First-principles data

1. VNbIn₂O₈ (space group P2): PBEsol+DMFT largest long-lived d-shell local moment in the paramagnetic state 0.054 μ_B, max. d-shell μ_inst 1.455 μ_B
2. Ni5SbTe2 (space group I4/mmm), at 4 GPa: PBEsol+DMFT largest long-lived d-shell local moment in the paramagnetic state 0.085 μ_B, max. d-shell μ_inst 0.974 μ_B, m*/m_band 1.353
3. Mo₄RuNb (space group Cmmm): PBEsol+DMFT largest long-lived d-shell local moment in the paramagnetic state 0.151 μ_B, max. d-shell μ_inst 1.756 μ_B, m*/m_band 1.139
4. BeAg2TiSe4 (space group I-4): PBEsol+DMFT largest long-lived d-shell local moment in the paramagnetic state 0.000 μ_B, max. d-shell μ_inst 1.491 μ_B
5. D022 Pd₃V (space group I4/mmm), (001) in-plane biaxial strain of -2%: PBEsol+DMFT largest long-lived d-shell local moment in the paramagnetic state 0.961 μ_B, max. d-shell μ_inst 2.176 μ_B, m*/m_band 1.715
6. Ni₂BaP₂ (space group I4/mmm), at 3 gigapascals: PBEsol+DMFT largest long-lived d-shell local moment in the paramagnetic state 0.061 μ_B, max. d-shell μ_inst 1.008 μ_B, m*/m_band 1.179
7. CsCl-type ruthenium monosilicide (space group Pm3̄m): PBEsol+DMFT largest long-lived d-shell local moment in the paramagnetic state 0.000 μ_B, max. d-shell μ_inst 1.398 μ_B, m*/m_band 1.056
8. MoTi₂Te₆ (space group C2/m): PBEsol+DMFT largest long-lived d-shell local moment in the paramagnetic state 0.684 μ_B, max. d-shell μ_inst 1.939 μ_B, m*/m_band 1.343